Computed values

1. amorphous InGaZnO4, O atom (bonded to 1 In and 3 Zn; 3.12 Å from the defect) at an O vacancy (charge +2; the missing O was bonded to 1 Ga and 3 Zn; nearest metals Zn at 2.1 Å, Zn at 2.6 Å, Zn at 2.7 Å, Ga at 2.9 Å and In at 3.5 Å): r2SCAN (remark: not checked against measurements; a learned potential made the glass; without the cell's charged background, about 0.2 eV higher per unit of positive charge; with the core hole its sign may differ) O 1s XPS binding energy shift (initial-state approximation) referenced to the mean of all O sites in the defect-free film 0.33 eV, initial-state O 1s core-level binding energy shift relative to the same atom in the defect-free structure 0.25 eV
2. amorphous indium-gallium oxide (1:2 In:Ga), O atom (bonded to 1 In and 2 Ga; 2.92 Å from the defect) at an O vacancy holding one H (charge -1; as H on metal; the missing O was bonded to 4 Ga; nearest metals Ga at 1.7 Å, Ga at 2.0 Å, Ga at 2.2 Å, Ga at 2.2 Å and Ga at 3.3 Å): r2SCAN (remark: not checked against measurements; a learned potential made the glass; it may ionize in a larger cell; metals trap two of the electrons, and in HSE06 such forms are almost never as stable as charge +1; without the cell's charged background, about 0.2 eV higher per unit of positive charge; with the core hole its sign may differ) O 1s XPS binding energy shift (initial-state approximation) referenced to the mean of all O sites in the defect-free film -0.28 eV, initial-state O 1s core-level binding energy shift relative to the same atom in the defect-free structure -0.11 eV
3. amorphous In-Ga-Zn oxide (In:Ga:Zn = 10:1:1), O atom (bonded to 3 In; 2.45 Å from the defect) at an O vacancy holding one H (charge -1; as H on metal; the missing O was bonded to 4 In; nearest metals In at 2.2 Å, In at 2.4 Å, In at 2.5 Å, In at 2.6 Å and In at 2.6 Å): r2SCAN (remark: not checked against measurements; a learned potential made the glass; it may ionize in a larger cell; metals trap two of the electrons, and in HSE06 such forms are almost never as stable as charge +1; without the cell's charged background, about 0.2 eV higher per unit of positive charge; with the core hole its sign may differ) O 1s XPS binding energy shift (initial-state approximation) referenced to the mean of all O sites in the defect-free film -0.46 eV, initial-state O 1s core-level binding energy shift relative to the same atom in the defect-free structure 0.16 eV
4. non-crystalline In–Ga–Zn oxide with [In]:[Ga]:[Zn] = 1:2:1, O atom (bonded to 2 Ga and 1 Zn; 2.83 Å from the defect) at an O vacancy (charge +2; the missing O was bonded to 3 Ga; nearest metals Ga at 2.0 Å, Ga at 2.1 Å, Ga at 2.2 Å, Zn at 2.7 Å and Zn at 3.1 Å): r2SCAN (remark: not checked against measurements; a learned potential made the glass; without the cell's charged background, about 0.2 eV higher per unit of positive charge; with the core hole its sign may differ) O 1s XPS binding energy shift (initial-state approximation) referenced to the mean of all O sites in the defect-free film -0.03 eV, initial-state O 1s core-level binding energy shift relative to the same atom in the defect-free structure -0.25 eV
5. amorphous In-Ga-Zn oxide (In:Ga:Zn = 5:1:3), O atom (bonded to 4 In; 2.70 Å from the defect) at interstitial H (charge +1; as a hydroxyl; nearest metals Zn at 2.2 Å, Ga at 2.4 Å, In at 2.5 Å, In at 2.8 Å and In at 2.9 Å): r2SCAN (remark: not checked against measurements; a learned potential made the glass; without the cell's charged background, about 0.2 eV higher per unit of positive charge; with the core hole its sign may differ) O 1s XPS binding energy shift (initial-state approximation) referenced to the mean of all O sites in the defect-free film 0.18 eV, initial-state O 1s core-level binding energy shift relative to the same atom in the defect-free structure -0.06 eV
6. non-crystalline In–Ga–Zn oxide with [In]:[Ga]:[Zn] = 2:1:3, O atom (bonded to 1 In, 1 Ga and 1 Zn; 3.78 Å from the defect) at an O vacancy holding one H (charge -1; as H on metal; the missing O was bonded to 2 In, 1 Ga and 1 Zn; nearest metals In at 2.1 Å, Zn at 2.1 Å, Ga at 2.1 Å, In at 2.2 Å and Zn at 3.3 Å): r2SCAN (remark: not checked against measurements; a learned potential made the glass; metals trap two of the electrons, and in HSE06 such forms are almost never as stable as charge +1; includes a lasting rearrangement of the glass; without the cell's charged background, about 0.2 eV higher per unit of positive charge; with the core hole its sign may differ) O 1s XPS binding energy shift (initial-state approximation) referenced to the mean of all O sites in the defect-free film -0.20 eV, initial-state O 1s core-level binding energy shift relative to the same atom in the defect-free structure 0.01 eV
7. non-crystalline In–Ga–Zn oxide with [In]:[Ga]:[Zn] = 4:2:3, O atom (bonded to 1 In, 1 Ga and 1 Zn; 3.47 Å from the defect) at an O vacancy (charge 0; the missing O was bonded to 2 In and 2 Zn; nearest metals In at 2.1 Å, Zn at 2.1 Å, Zn at 2.6 Å, In at 3.2 Å and In at 3.5 Å): r2SCAN (remark: not checked against measurements; a learned potential made the glass; it may ionize in a larger cell; includes a lasting rearrangement of the glass; with the core hole its sign may differ) O 1s XPS binding energy shift (initial-state approximation) referenced to the mean of all O sites in the defect-free film 0.02 eV, initial-state O 1s core-level binding energy shift relative to the same atom in the defect-free structure 0.31 eV
8. amorphous In-Ga-Zn oxide (In:Ga:Zn = 4:1:1), O atom (bonded to 3 In and 1 Ga; 2.70 Å from the defect) at interstitial H (charge -1; as a hydroxyl; nearest metals In at 2.4 Å, In at 2.4 Å, In at 2.5 Å, In at 2.9 Å and Ga at 3.0 Å): r2SCAN (remark: not checked against measurements; a learned potential made the glass; metals trap two of the electrons, and in HSE06 such forms are almost never as stable as charge +1; includes a lasting rearrangement of the glass; without the cell's charged background, about 0.2 eV higher per unit of positive charge; with the core hole its sign may differ) O 1s XPS binding energy shift (initial-state approximation) referenced to the mean of all O sites in the defect-free film 0.12 eV, initial-state O 1s core-level binding energy shift relative to the same atom in the defect-free structure -0.04 eV